Simulation summary

HSE run on L12 CrPt₃ (Pm3̄m), Ge dopant on a Pt site, x_Ge = 4.17% (remark: doubtful: the cells may be in different spin or electronic states, so their differences needn't come from the stated change) finished: DOS near EF (about ±0.4 eV) = 0.538 states/eV per atom, spin polarisation of the electronic states near the Fermi level = 27.39 %, total spin moment per cell = 25.98 μB, maximum local spin moment = 3.493 μB
PBEsol+D3(BJ) run on SrAsF (Cmcm) finished: DOS near EF (about ±0.4 eV) = 0.165 states/eV per atom
GGA-PBEsol run on Sc₂ZrS₃ (P6₃/mmc), neutral vacancy on the S sublattice (next to 6 Sc), calculated in a cell of 36 atoms finished: DOS near EF (about ±0.4 eV) = 0.479 states/eV per atom
GGA-PBEsol run on Ca6Mg2N (Fm-3m), neutral N vacancy, 36-atom cell finished: DOS near EF (about ±0.4 eV) = 0.884 states/eV per atom
r²SCAN+SOC run on Ca₂PdCuP₂ (P6̄m2), Mg dopant on a Ca site, 1 of 18 replaced finished: DOS near EF (about ±0.4 eV) = 0.196 states/eV per atom
HSE run on Ni2In3 (P-3m1), Y substituting for In (6-fold site), 1 in 18 finished: DOS near EF (about ±0.4 eV) = 0.270 states/eV per atom
HSE run on SrPtZn (P6₃/mmc), In dopant on a Zn site, 1 of 8 replaced (remark: doubtful) finished: DOS near EF (about ±0.4 eV) = 0.296 states/eV per atom
r²SCAN+SOC run on La₄Pt₃Cu (Pmm2), Pd dopant on a Pt site (site 3 of 3), 1 of 12 replaced finished: DOS near EF (about ±0.4 eV) = 0.755 states/eV per atom
r²SCAN run on Pt2Se3Te (P2/m), Bi substituting for Te, 1 in 4 finished: DOS near EF (about ±0.4 eV) = 0.236 states/eV per atom
GGA-PBEsol run on Ca₂ScPt₇P₃ (I4̄m2), neutral interstitial Ne, calculated in a cell of 26 atoms finished: DOS near EF (about ±0.4 eV) = 0.346 states/eV per atom
SG4 run on Ti₃AlC (C2/m) finished: DOS near EF (about ±0.4 eV) = 0.689 states/eV per atom
HSE run on V₆Co₅Ir (Immm) finished: DOS near EF (about ±0.4 eV) = 0.329 states/eV per atom, spin polarisation of the electronic states near the Fermi level = 67.10 %, maximum local spin moment = 1.818 μB
vdW-DF run on LaNiRuGe₂ (I4̄m2), neutral Ge-on-Ru antisite defect, calculated in a cell of 25 atoms finished: DOS near EF (about ±0.4 eV) = 0.596 states/eV per atom
HSE run on CaMg5Y4 (P4/mmm) finished: DOS near EF (about ±0.4 eV) = 0.767 states/eV per atom
GGA-PBEsol run on ordered Zr₀.₇₅Ti₀.₂₅Rh (P4/mmm), Ta dopant on a Zr site (12-fold site), 1 of 12 replaced finished: DOS near EF (about ±0.4 eV) = 0.941 states/eV per atom
HSE run on TiPt2Al (P4/mmm) finished: DOS near EF (about ±0.4 eV) = 0.510 states/eV per atom
r²SCAN+SOC run on TaNb₅C₃ (R3), Mo dopant on a Ta site, 1 of 4 replaced finished: DOS near EF (about ±0.4 eV) = 0.377 states/eV per atom
HISS run on Au₇AgIn₆Sn₂ (Pmm2) finished: DOS near EF (about ±0.4 eV) = 0.278 states/eV per atom
GGA-PBEsol run on CaLa₂Cu₄Si₄ (Immm), neutral La-on-Cu antisite defect (4-fold site), calculated in a cell of 33 atoms finished: DOS near EF (about ±0.4 eV) = 0.486 states/eV per atom
rVV10 run on HfVS₂Se₂ (Cm), neutral Hf self-interstitial, calculated in a cell of 36 atoms finished: DOS near EF (about ±0.4 eV) = 0.466 states/eV per atom, spin polarisation of the electronic states near the Fermi level = 76.99 %, total spin moment per cell = 9.998 μB, maximum local spin moment = 1.616 μB
vdW-DF run on SrNi₂Si₂N (I4/mmm) finished: DOS near EF (about ±0.4 eV) = 0.357 states/eV per atom
r²SCAN run on ordered ZnSi₀.₅Ge₀.₅As₂ (Ama2) finished: DOS near EF (about ±0.4 eV) = 0.089 states/eV per atom, enthalpy of mixing ΔH_mix from the Ama2 end members ZnGeAs₂ and ZnSiAs₂ = -7.454 meV per atom
r²SCAN+D3(BJ)-ATM run on Hf₃InN (Cmcm), neutral vacancy on the In sublattice, calculated in a cell of 30 atoms finished: DOS near EF (about ±0.4 eV) = 0.514 states/eV per atom
SCAN+rVV10 run on ZrPt6Ag (P4/mmm) finished: DOS near EF (about ±0.4 eV) = 0.721 states/eV per atom